First-principles data

[r2SCAN+rVV10] Si(100)-(2×1), with one Cl on each dimer atom, etch step (*Si)SiCl3 + H2O(g) → *SiH + SiCl3(OH)(g) (H2O breaking the last Si-Si back bond; once the site has reacted with 2 Cl2), 1.18 nm² cell (remark: includes the strain of a crowded layer; may include the relief of strain in an etched pit): length of the new Si-H bond in the product = 1.47 Å